DFT results

When AlC3Ge2NSn (#6) is calculated with PET-OMat-S (machine-learned potential), the average volume per atom is 13.0 Å³ per atom.